First-principles data

- lead monoselenide [Cmcm, no. 63]: rev-vdW-DF2 lowest optical phonon at the zone centre (negative if imaginary) 29.97 cm⁻¹
- mercury(II) telluride [F-43m, no. 216], under uniaxial strain of +1.6% in the [001] direction: r2SCAN meta-GGA lowest optical phonon at the zone centre (negative if imaginary) 100.4 cm⁻¹
- Co7Ge2Si2 [P3m1, no. 156]: PET-OMat-S (machine-learned potential) lowest optical phonon at the zone centre (negative if imaginary) 72.58 cm⁻¹
- stannite ZnCu2GeTe4, under uniaxial strain of +3% in the [001] direction: DFT-LDA lowest optical phonon at the zone centre (negative if imaginary) 55.33 cm⁻¹
- TaNb2VO10 [Pm]: PET-OMat-S (machine-learned potential) (remark: doubtful: it relaxed to a cell whose proportions differ from the given one's by over 8%) lowest optical phonon at the zone centre (negative if imaginary) -197.6 cm⁻¹
- Sb2Te3, sheet: DFT (PBEsol) lowest optical phonon at the zone centre (negative if imaginary) 47.99 cm⁻¹
- lithium aluminum diselenide [R3m, no. 160]: PBE+D3(BJ) lowest optical phonon at the zone centre (negative if imaginary) 55.94 cm⁻¹
- InAuBaAs2 [P3m1, no. 156], under uniaxial strain of +1.5% in the [0001] direction: DFT (PBEsol) lowest optical phonon at the zone centre (negative if imaginary) 38.84 cm⁻¹
- Al5PtNi [R3m, no. 160]: PET-OMat-S (machine-learned potential) lowest optical phonon at the zone centre (negative if imaginary) 50.84 cm⁻¹
- fluorite-type lanthanum dihydride [Fm-3m, no. 225]: r2SCAN meta-GGA lowest optical phonon at the zone centre (negative if imaginary) 803.6 cm⁻¹
- hexagonal diamond elemental silicon [P6_3/mmc, no. 194], +4.5% equibiaxial strain in (0001): DFT (PBEsol) lowest optical phonon at the zone centre (negative if imaginary) 91.30 cm⁻¹
- NbMoN2 [P-3m1]: DFT (PBE) lowest optical phonon at the zone centre (negative if imaginary) 188.0 cm⁻¹
- MoNb3S2Se6 [P3m1, no. 156]: GFN1-xTB (tight binding) (remark: doubtful: it relaxed to a cell whose proportions differ from the given one's by over 8%) lowest optical phonon at the zone centre (negative if imaginary) -34.29 cm⁻¹
- GaYP2 [P3m1, no. 156]: r²SCAN+rVV10 lowest optical phonon at the zone centre (negative if imaginary) 43.24 cm⁻¹
- carbon, two-dimensional crystal, +1.5% uniaxial strain along the shortest lattice vector: LCBOP (force field) lowest optical phonon at the zone centre (negative if imaginary) 824.3 cm⁻¹
- AlInNSb [Cm, no. 8]: PET-MAD-S 1.6 (machine-learned potential) (remark: doubtful: it relaxed to a cell whose proportions differ from the given one's by over 8%) lowest optical phonon at the zone centre (negative if imaginary) -157.9 cm⁻¹
- Sn2CuAg5 [Pmm2, no. 25]: PW91 lowest optical phonon at the zone centre (negative if imaginary) 49.62 cm⁻¹
- hexagonal La2O2S [P-3m1], +1.5% biaxial strain in the (0001) plane, other dimensions held: RPBE lowest optical phonon at the zone centre (negative if imaginary) 97.62 cm⁻¹
- rock-salt NbC [Fm-3m], -1.6% biaxial strain in the (001) plane: MEAM (force field) lowest optical phonon at the zone centre (negative if imaginary) 495.2 cm⁻¹
- cubic SrTiO3 [Pm-3m], +1.5% uniaxial strain along [001], other dimensions held: DFT (PBE) lowest optical phonon at the zone centre (negative if imaginary) -199.3 cm⁻¹, mean electronic relative permittivity 6.369 [measured: unstrained SrTiO3 (Pm-3m): electronic permittivity = 6.2 (square of refractive index)]
- cuprite red copper oxide, uniaxial [111] strain of +3%, laterally clamped: PET-MAD-S 1.6 (machine-learned potential) lowest optical phonon at the zone centre (negative if imaginary) 65.47 cm⁻¹
- BiTiBaNaO6 [F-43m, no. 216]: DFT (PBE) lowest optical phonon at the zone centre (negative if imaginary) -104.4 cm⁻¹
- MoNb [Cmmm, no. 65], -3% equibiaxial strain in (001): MACE-MPA-0 (machine-learned potential) lowest optical phonon at the zone centre (negative if imaginary) 166.2 cm⁻¹
- MoWS3Se [P3m1, no. 156]: PBE+D3(BJ) lowest optical phonon at the zone centre (negative if imaginary) 31.58 cm⁻¹, mean electronic relative permittivity 12.62, long-wavelength refractive index (mean over directions) 3.553